Formula, Space group, System, Functional, ΔE_sub [eV]
Ti₂Co₃Sn₂, #160, "Al substituting for Co (Al_Co) (site 2 of 3), 1 in 12", r2SCAN+rVV10, 1.0
Ag₃InAl₂Se₆, #82, "Pb substituting for Al (Pb_Al) (site 3 of 3), 1 in 4", PBEsol, 2.0
Sr₂CaP₂O₈, #166, "Ge substituting for P (Ge_P), 1 in 8", r²SCAN, 6.2
Ti₅TaAl₆, #65, "vanadium substituting for Ti (next to 8 Al, 1 Ta and 3 Ti), 1 in 15", PBEsol, 0.5